We ran r²SCAN+rVV10 on KVMoO6 (P-1) and found that its net magnetization is 0.0 μ_B/atom.
We ran r²SCAN on MgTiCo4B4 (P4/mmm) and found that its net magnetization is 0.0 μ_B/atom.
We ran r²SCAN on EuBe3Al2O7 (P1) and found that its E_f is -3.0 eV per atom.
When ZrCoSi (Pnma) is calculated with GGA-PBE, the mass density is 6.66 g/cm3, the decomposition energy ΔE_d (compound minus competing phases) is -50 meV/atom, the crystal binding energy relative to isolated atoms is 6.13 eV per atom and the total density of states (TDOS) at E_F is 0.74 per eV per atom.